Cl-atom loss on electron ionization of gaseous MgCl(NH2) (products: Mg(NH2)⁺ + Cl + 2 e⁻) by CCSD(T)//ωB97X-D3(BJ) (remark: not checked against measurements) -> E_th (thermochemical, 0 K) 11.94 eV
Cl interstitial in an amorphous In-Zn mixed oxide (In:Zn = 1:3 by moles of metal), at a site where it rests at charge -1 as a chloride ion, with Cl bonded to Zn at 2.37 Å, Zn at 2.56 Å, Zn at 2.73 Å, Zn at 2.74 Å, Zn at 2.79 Å, Zn at 2.84 Å, Fermi level at the conduction band minimum, against ½Cl2 by DD-PBE0 (remark: a learned potential made the glass; not checked against measurements; one site in one model; includes a lasting rearrangement of the glass) -> defect formation energy E^f[X^q] for q = -1 -0.22 eV
the aqueous oxidation of the Ge-Sn bond of GeH3-SnH3 (a cluster model of GeSn) by H2O2, 3 further explicit waters, etchant at 1 mol/L, one-step oxidation by ωB97M-V/C-PCM//B3LYP-D4 (remark: this method missed its lab check) -> activation free energy at 25 °C (largest rise from the reactants or any earlier minimum) 159.0 kJ/mol, log10 k (Eyring, per bond, k in s⁻¹, 25 °C, 1 M etchant) -15.1
gaseous GeOI2, name: diiodooxogermanium by ωB97M-V//ωB97X-D3(BJ) -> vertical IP 9.87 eV
Si(100)-(2×1) with one F on each dimer atom and adsorbed MoO2Cl2, coverage 0.85 × 10¹⁴ cm⁻², molecular state by rev-vdW-DF2//r2SCAN+rVV10 (remark: not checked against measurements; a bond of the surface opens) -> energy of adsorption, negative when adsorption is favorable -0.63 eV
polar o-Hf0.5Zr0.5O2 co-doped on the cation sublattice with La (3.12%) and Ta (3.12%), no applied stress, one quasirandom Hf15Zr15LaTaO64 supercell, lowest-energy route found for polarity inversion of 32 f.u., path unconstrained by r2SCAN+rVV10 (remark: not checked against measurements) -> polarization switching barrier 50.1 meV per formula unit
gas-phase reaction V(NEtMe)4 → VH(NEtMe)3 + MeN=CHMe by PBE0-D3(BJ) (remark: not checked against measurements) -> heat of reaction at 298 K (ΔH, negative if exothermic) 181.6 kJ/mol, reaction entropy change at 298 K, 1 bar 184 J/(mol K)
unsupported 5-cation-layer (111) slab cleaved from ferroelectric o-Hf0.5Zr0.5O2 (Pca21), polarization along the c axis, alternating Hf/Zr layers, per 45 Å² surface cell: 3 adsorbed H2O per side, 1 H⁺ moved from the positive to the negative side by one-shot HSE06 on r2SCAN+rVV10 orbitals and geometries (remark: not checked against measurements; sensitive to the arrangement of H; the k-mesh can miss a band edge) -> ionisation energy E_I on the P+ side 7.73 eV, ionisation energy at the polarisation's negative face 6.74 eV, EA (positive polar face) 2.05 eV, electron affinity (EA) on the face with negative polarisation charge 1.06 eV, calculated bandgap (counting any surface states) 5.68 eV
Zn/Zr co-substituted wurtzite Al0.75Sc0.25N with cation-site fractions of 2.08% Zn and 2.08% Zr, fully relaxed, single Al34Sc12ZrZnN48 SQS by DFT (PBEsol) (remark: the same calculation in r2SCAN+rVV10 missed its lab check) -> basal-plane high-frequency permittivity ε_∞,11, 3 ∥ c 5.34, ion-clamped dielectric constant parallel to c 5.61
gaseous SiF2BrI, name: bromodifluoroiodosilane by PBE0-D3(BJ)//ωB97X-D3(BJ) -> vertical IP 10.23 eV, adiabatic IP 10.03 eV
solid Al2(C7H13N2)2(Me)4 (C7H13N2 has SMILES CC(C)[N-]C1=NCCC1), molecular crystal, space group P21/c, Z = 2 in the primitive cell by rev-vdW-DF2 -> mean Al-N bond length 1.942 angstrom, mean Al-C bond length 1.995 angstrom, shortest C···H contact between neighbouring molecules 2.81 angstrom, closest approach of hydrogen atoms in different molecules 2.34 angstrom, closest approach of carbon atoms in different molecules 3.65 angstrom, shortest Al···C contact between neighbouring molecules 4.36 angstrom
the aqueous cleavage of the Si-As bond of SiH2(OH)-AsH2 (a cluster model of arsenic-doped silicon) by HF2⁻, 3 further explicit waters, etchant at 1 mol/L, associative path by ωB97M-V/SMD//B3LYP-D4 (remark: this method missed its lab check) -> gas-phase ΔE_el part of the activation Gibbs energy at 25 °C -63.8 kJ/mol, implicit-solvent correction to the activation free energy at 25 °C 51.6 kJ/mol, zero-point correction to the Gibbs free energy barrier at 25 °C 8.4 kJ/mol, thermal enthalpy part of the Gibbs energy barrier at 25 °C 0.9 kJ/mol, entropic component of the activation free energy (−TΔS, 25 °C) 46.7 kJ/mol